Simulation summary

r²SCAN+rVV10 with HSE06 band edges predicts that NiCl2(0001) [R-3m] deposited on MoSe2(0001) [P63/mmc] has a valence offset (film less substrate) of -2.72 eV and a conduction offset (film less substrate) of 0.113 eV.